Calculated properties

According to HSE, ZnNiYSi2 (space group I-4m2, tetragonal) has a calculated electronic band gap of 0.0 eV.

At the DD-r²SCANH level, Al2InAs3 (space group I-4m2, tetragonal) shows a calculated direct band gap of 2.001 eV.

According to GGA-PBEsol, AlGa3Sb4 (space group Amm2, orthorhombic) (remark: without LO-TO splitting) has an ω_max(Γ) of 320 1/cm.

According to rSCAN, ScAgSe2 (space group P3m1) (on the lattice of ScAgS2) has a calculated electronic band gap of 1.1 eV.

At the r²SCAN+SOC level, AgTi6Ge (space group P-6m2, hexagonal) (fixed Ti6AgSn cell) (remark: doubtful: the average over energy may be far from the value at the Fermi level itself, and can even change the other way) shows a N(E) within ~0.2 eV of EF of 1.116 states/eV per atom.

According to LDA, Al4NP2As (space group P-4m2, tetragonal) has an elastic Debye temperature θD of 531.7 K.

According to r²SCAN+D3(BJ)-ATM+SOC, W2HfO8 (space group P-3m1, trigonal) (biaxial ε∥ = -1.6%, (0001) plane) has a strain-induced change in total energy of 3.263 meV/atom and an average in-plane normal stress (+ tensile, − compressive) of -2.014 GPa.

According to GGA-PBEsol, ZnHfN2 (space group R-3m) (remark: without LO-TO splitting) has an ω_max(Γ) of 628 1/cm.

At the GGA-PBEsol level, Heusler AlCu2Ti (biaxial ε∥ = -1%, (110) plane) (remark: without LO-TO splitting) shows an ω_max(Γ) of 309 1/cm.

According to HSE03, Zn3CdSeTe3 (space group Amm2, orthorhombic) has an electron band mass of 0.12 m_0.

At the MACE-MPA-0 (machine-learned potential) level, AlCo2Hf (space group I4/mmm, tetragonal) shows a volume of 14 Å³ per atom.

At the PET-OMat-S (machine-learned potential) level, LiN3 (space group R-3m) (remark: doubtful: the cell is unstable against strain in DFT) shows a C44 of 7.69 GPa, a νH of 0.295, a polycrystalline P-wave velocity of 5.449 km s⁻¹, a transverse acoustic velocity vT in polycrystalline form of 2.941 km s⁻¹ and an elastic Debye temperature θD of 436.0 K.

At the MACE-MPA-0 (machine-learned potential) level, Cd2TaTi (space group P4/mmm, tetragonal) shows a G_Hill of 37.84 GPa, a VRH Young's modulus of 102.9 GPa, a C11 of 203.2 GPa, a C12 of 81.50 GPa, a C13 of 97.89 GPa and a C33 of 147.6 GPa.

At the r²SCAN level, TaInY2O7 (space group Ama2, orthorhombic) shows a static εr of 36.

At the GGA-PBEsol level, RuSrBa2O6 (space group I4/m, tetragonal) (biaxial ε∥ = -0.5%, (001) plane) (remark: not the ground state) shows a net magnetization of 0.2 Bohr magnetons per atom.

At the RPA@r²SCAN level, CuBO2 (space group I-42d, tetragonal) shows a formation energy of -1.7 eV/atom.

According to GGA-PBEsol, Al3InN3As (space group Pm, monoclinic) (remark: without LO-TO splitting) has an ω_max(Γ) of 706 1/cm.

According to LDA, AlBAsSb (space group R3m, rhombohedral) (remark: doubtful: it includes the strain energy of another functional's geometry) has a formation energy of 0.4 eV/atom.

According to SevenNet-l3i5+D3(BJ) (machine-learned potential), Mg3HgTe4 (space group Amm2, orthorhombic) (+2% uniaxial deformation along [001]) has a strain-induced change in total energy of 0.725 meV/atom and a longitudinal stress in uniaxial tension (+) or compression (−) of 0.356 GPa.

At the r²SCAN level, ZnLiAgTe2 (space group P3m1, trigonal) shows an electron band mass of 0.10 m_0.

At the HSE level, In4HgSeTe2 (space group P2/m) (remark: doubtful: differences from other cells or methods may come from unequal k-meshes, smearings or other settings) shows a N(E) within ~0.2 eV of EF of 0.331 states/eV per atom.

According to AK13, In2Na2Se3Te (space group C2, monoclinic) has an average high-frequency dielectric constant of 4.289 and a n∞ (orientational average) of 2.071.

At the HSE level, Zn4SSe3 (space group P-43m, cubic) shows a calculated direct band gap of 2.598 eV.

At the PET-OMat-S (machine-learned potential) level, rock-salt GaN (space group Fm-3m) (+4.5% biaxial strain in the (110) plane, other dimensions held) shows a strain-induced change in total energy of 57.28 meV/atom and an average in-plane normal stress (+ tensile, − compressive) of 19.02 GPa.

At the HSE level, GaIn (space group P-6m2, hexagonal) shows a N(E) within ~0.2 eV of EF of 0.370 states/eV per atom and a mean Fermi speed of 16.79 10⁵ m/s.

At the PBEsol+SOC level, CsNdS2 (space group P63/mmc) (at 2 GPa) shows a maximum local spin moment of 2.856 Bohr magnetons and a maximum on-site orbital magnetic moment (absolute value) of 1.915 Bohr magnetons.

At the rSCAN level, B2 VRu (space group Pm-3m) shows a N(E) within ~0.2 eV of EF of 1.549 states/eV per atom and a mean Fermi speed of 3.142 10⁵ m/s.

At the GGA-PBEsol level, CuNiZr (space group I4mm, tetragonal) shows a calculated electronic band gap of 0.0 eV.

At the SevenNet-l3i5 (machine-learned potential) level, Sc2MgGeO6 (space group P-3m1, trigonal) (biaxial ε∥ = -1.6%, (0001) plane) shows a lowest Γ-point phonon frequency excluding acoustic modes (imaginary reported as negative) of 39.97 1/cm.

According to r²SCAN, Bi2ScSbS6 (space group P1, triclinic) (+1.2% uniaxial deformation along [001]) has a lowest Γ-point phonon frequency excluding acoustic modes (imaginary reported as negative) of 36.95 1/cm, an average high-frequency dielectric constant of 8.916 and a n∞ (orientational average) of 2.986.

According to MACE-MPA-0 (machine-learned potential), Cd2ZnMg2S2Te3 (space group Cm, monoclinic) has a transverse acoustic velocity vT in polycrystalline form of 1.895 km s⁻¹ and an elastic Debye temperature θD of 203.5 K.

Measurements on Ge (diamond, Fd-3m) find a highest zone-centre phonon of 300.6 cm⁻¹ (Raman). According to GGA-PBEsol, Ge (space group Cmcm, orthorhombic) (remark: without LO-TO splitting) has an ω_max(Γ) of 303 1/cm.